First-principles data

Task: estimate the DFT-r2SCAN result for Fe4Ni15Zn (P4/mmm, no. 123).
Answer: enthalpy of formation -0.13 eV/atom

Task: estimate the DFT-r2SCAN result for Sc5Ir4Ga (P4/mmm, no. 123).
Answer: average Bader charge of Sc 1.60 e, average Bader charge of Ir -1.72 e and average Bader charge of Ga -1.13 e

Q: What does DFT-r2SCAN give for GdPd2Si2 (I4/mmm)?
A: The DOS at EF is 0.43 per eV per atom.

Task: estimate the r²SCAN+rVV10 result for BaIrSb2 (R-3m, no. 166).
Answer: average interband dielectric loss factor ε″ over the 800–2500 nm band 14

Task: estimate the DFT-r2SCAN result for Na6BeO4 (P6_3mc, no. 186).
Answer: ⟨V_Bader⟩(Na) 8.5 Å^3, ⟨V_Bader⟩(Be) 1.5 Å^3 and ⟨V_Bader⟩(O) 18.7 Å^3

Q: What does DFT-r2SCAN give for ZrPdPtZn (I-4m2, no. 119)?
A: The first-neighbor distance r(Pd–Zn) is 2.81 angstrom, the first-neighbor distance r(Zr–Pd) is 2.81 angstrom and the first-neighbor distance r(Zr–Pt) is 2.81 angstrom.

Task: estimate the DFT-r2SCAN result for BaMgGa2Al (I-4m2, no. 119).
Answer: bulk modulus B0 50 GPa

Q: What does DFT-r2SCAN give for GdVO4 (I41/a)?
A: The m*_DOS (electrons) is 5.5 m_e, the conduction-band effective DOS at 300 K is 3.3e+20 cm⁻³, the separation between the lowest conduction band and the next one of the same spin is 0.03 eV, the mh is 3.2 m_e, the hole DOS effective mass is 6.3 m_e and the valence-band effective DOS at 300 K is 3.9e+20 cm⁻³.

Task: estimate the DFT-r2SCAN result for CrFe5Ni6 (C2/m).
Answer: site-resolved magnetic moment (Cr) -2.75 μB

Task: estimate the r²SCAN+U result for FeHP2O7 (P2_1/c, no. 14).
Answer: theoretical band gap 2.93 eV

Task: estimate the DFT-r2SCAN result for CaPtZn2 (Cmcm).
Answer: theoretical E_gap with SO coupling 0.00 eV

Task: estimate the GW (G₀W₀@HSE06) result for CoPdF6 (R-3, no. 148).
Answer: theoretical band gap 2.67 eV